PBEsol predicts that ScHfIn (P4/nmm) has a volume of 22.9 Å³/atom.

r2SCAN gives Cd2Ge3O8 (C2/m, No. 12) (uniaxially strained by +2.4% along [100], zero transverse strain) an energy relative to the unstrained cell of 4.298 meV/atom and a uniaxial stress, positive in tension of 5.507 GPa.

PET-MAD-S 1.6 (machine-learned potential) predicts that MgCd3SeTe3 (Amm2, No. 38) has a bulk modulus of 39 GPa.

r2SCAN predicts that NbCr6Mo (P4/mmm) (+2.25% shear strain between [100] and [001]) has a density of states within about 0.2 eV of the Fermi level of 0.504 states/eV per atom, an energy relative to the unstrained cell of 1.840 meV/atom and a shear stress of 2.018 GPa.

r2SCAN predicts that Ta2Nb2C5 (Cm, No. 8) (+2.4% equibiaxial strain in (001)) has a density of states within about 0.2 eV of the Fermi level of 0.366 states/eV per atom, an energy relative to the unstrained cell of 22.69 meV/atom and a mean in-plane stress, positive in tension of 12.06 GPa.

PET-MAD-S 1.6 (machine-learned potential) gives Mg2In4AlZnSn4 (I222, No. 23) (-1.5% equibiaxial strain in (010)) an energy relative to the unstrained cell of 1.655 meV/atom and a mean in-plane stress, positive in tension of -0.724 GPa.

HSE06 predicts that Ga4AlInN6 (Cmmm, No. 65) (-0.8% axial strain in the [001] direction) has a volume of 9.7 Å³/atom.

r2SCAN predicts that LaTlSeTe (P-6m2, No. 187) has a volume of 35.3 Å³/atom.